Al2O3 on cation-terminated In0.5Ga0.5As(001), In atom (bonded to 4 As at 2.61 to 2.63 Å; 9.3 Å into the In0.5Ga0.5As from the interface) in a stack; DFT-HSE06 (remark: one small model of the interface; the alloy is an ordered stand-in); indium partial atomic charge (IAO scheme, ground state) 0.24 e
amorphous SiO2 on amorphous InGaZnO4, In atom (bonded to 5 O at 2.03 to 2.27 Å; 4.1 Å into the amorphous InGaZnO4 from the interface) in a stack; DFT-HSE06 (remark: one small model of the interface); indium partial atomic charge (IAO scheme, ground state) 1.24 e
all-amorphous Al$_2$O$_3$-on-InGaZnO$_4$ stack, In atom (bonded to 6 O at 2.05 to 2.38 Å; 3.5 Å into the amorphous InGaZnO4 from the interface) in a stack; DFT-HSE06 (remark: one small model of the interface); indium partial atomic charge (IAO scheme, ground state) 1.18 e